DFT results

formula; symmetry; system; functional; remark; result; measured
ZnWO4; #88; -; revPBE0; -; calculated E_gap 4.4 eV; -
V5CrFe4; #123; -; PBEsol; doubtful: the run may have ended in a false, metastable or unconverged electronic or spin state; magnetic moment per atom 0.1 μB/atom; -
Nb2WCo4Cu; #47; -; PBEsol; -; volume 13 Å3/atom; -
Ga5InP4Sb2; #25; -; PBEsol; -; heat of formation -0.2 eV/atom; -
HfNbF6; #225; (111) biaxial strain, ε = +1%; CHGNet 0.3.0 (machine-learned potential); -; "total energy per atom referenced to zero strain 0.203 meV/atom; mean in-plane stress σ_∥ (positive = tensile) 0.091 GPa"; -
Hf2TaGe2; P4/mbm; -; PBEsol; -; "elastic stiffness constant C33 235.6 GPa; elastic stiffness constant C44 123.8 GPa; ν_H 0.242; isotropic aggregate V_P 4.847 km s⁻¹; polycrystalline shear wave velocity 2.827 km s⁻¹; Debye temperature derived from elastic moduli 359.4 K"; -
C3H3BrN2O3; #11; (100) biaxial strain, ε = +0.5%; rVV10; -; "total energy per atom referenced to zero strain 0.063 meV/atom; mean in-plane stress σ_∥ (positive = tensile) 0.176 GPa"; -
HfSn2PtS8; #156; +3.6% biaxial strain parallel to (0001), zero out-of-plane strain; GW (G0W0@HSE06); -; "strong-absorption edge at α = 10 × 10⁴ cm⁻¹ 2.371 eV; spectral reflectance at 589 nm 28.04 %; index of refraction at 589 nm 3.251; extinction coefficient κ (λ = 589 nm) 0.012; index of refraction at 193 nm 2.722; extinction coefficient κ (λ = 193 nm) 1.815"; -
TlNO2; #152; +2.4% biaxial strain parallel to (0001), zero out-of-plane strain; HSE06; -; "calculated smallest direct gap 3.427 eV; total energy per atom referenced to zero strain 1.165 meV/atom; mean in-plane stress σ_∥ (positive = tensile) 0.831 GPa"; -
Ta4Rh4As3P; #6; -; r2SCAN; -; "crystallographic density D_x 12.80 g/cm3; average nearest-neighbor distance 2.457 Å; unit cell dimension a 6.420 Å; unit cell dimension b 3.809 Å; c-axis lattice parameter 7.378 Å; conventional unit cell angle β 90.23 deg"; -
BaInVF6; #156; parallel spin alignment; LDA; -; magnetic moment per atom 0.2 μB/atom; -
TaNi2B4; #71; at p = 4.5 GPa; HSE03; -; mean density of states in a window of roughly ±0.2 eV centred on E_F 0.278 states/eV per atom; -
Ti2Rh2GaAl; #187; -; optB88-vdW; doubtful: it includes the strain energy of another functional's geometry; heat of formation -0.8 eV/atom; -
Pb3Zn5S6Te2; #156; -; HISS+SOC; -; volume 27 Å3/atom; -
Ge2Sn3C3; Pm; +1.5% uniaxial strain along [100]; PET-OMAD-S (machine-learned potential); -; "total energy per atom referenced to zero strain 1.266 meV/atom; axial stress under uniaxial loading (tensile positive) 1.528 GPa"; -
MnNi5Cu2; #139; at p = 12 GPa; PBEsol+DMFT; -; "largest screened d-shell local moment in the paramagnetic phase 3.062 Bohr magnetons; largest equal-time local magnetic moment of any d shell 3.333 Bohr magnetons"; -
La2AlInO6; R-3; -; MS2; doubtful; directionally averaged hole effective mass (harmonic mean) 1.782 m0; -
cubic GaN; -; +1.6% strain applied along the [110] axis; mTASK; -; electron effective mass 0.17 m0; unstrained GaN (zincblende, F-43m): electron mass = 0.15 m_e
CsBrCl2; #194; (0001) biaxial strain, ε = +1%; GLLB-SC; doubtful; directionally averaged hole effective mass (harmonic mean) 2.859 m0; -
double perovskite Sr2NiReO6; -; -; r2SCAN; doubtful: two programs disagree under PBEsol; largest local spin magnetic moment μ_spin 1.697 Bohr magnetons; -
HfTiS3Se; #8; -; PET-MAD-S 1.6+D3(BJ) (machine-learned potential); -; softest optical mode frequency at q = 0 (negative if unstable) 50.47 cm⁻¹; -
Hg2SnSiAs4; #121; -; SCAN; doubtful: it includes the strain energy of another functional's geometry; heat of formation 0.0 eV/atom; -
BaLuAgS3; #63; (001) biaxial strain, ε = -0.5%; PBEsol; -; volume 23 Å3/atom; -
Pb7SSe4Te2; #166; -0.8% strain applied along the [11-20] axis; PET-OMat-S (machine-learned potential); -; volume 31 Å3/atom; -